Simulation summary

compound; space group; system; functional; remark; defect formation energy at mid-gap [eV]; thermodynamically stable charge state at EF = E_VBM + Eg/2 [e]
ordered Ga0.25Al0.75P; P-43m; H_P, ordered compound, μi set to the pure elements; rev-vdW-DF2 with HSE06 band edges; not checked against measurements; 3.24; 0.00